First-principles data

r2SCAN+rVV10 run on bare RuAl(110) surface, surface Al atom (bonded to 6 Ru and 2 Al, and to O of the adsorbate; 0.1 Å above the adsorbate-free surface's top heavy atom) beside intact adsorbed HCOOH, coverage 1.00 per nm² (remark: at best metastable, as a reacted form is lower) finished: shortest bond length Al-Ru = 2.52 Å, longest bond length Al-Ru = 2.68 Å, shortest bond length Al-Al = 2.95 Å, longest bond length Al-Al = 2.97 Å, bond length Al-O (to the adsorbate) = 1.93 Å